Calculated properties

crystal, space group, method, result
MgAl2TiO6, R3, r2SCAN shifted to the HSE06 gap, ordinary refractive index at 589 nm 1.97; refractive index along the c axis at 589 nm 1.91
triclinic rubidium manganese oxide (RbMnO2), #2, r2SCAN+U shifted to the HSE06 gap, "n(589 nm) at 26° from the b axis 1.74; real part of the refractive index at 589 nm with the electric field 34° off the a axis 1.91; n (λ = 589 nm, E at 3° to c) 2.05"
monoclinic TiGeO4, #14, r2SCAN shifted to the HSE06 gap, "real part of the refractive index at 589 nm with the electric field 31° off the a axis 2.23; index of refraction for b-polarized light (589 nm) 2.23; n (λ = 589 nm, E at 55° to c) 2.40"
Li2AgScF6, R3, r2SCAN shifted to the HSE06 gap, ordinary refractive index at 589 nm 1.54; refractive index along the c axis at 589 nm 1.53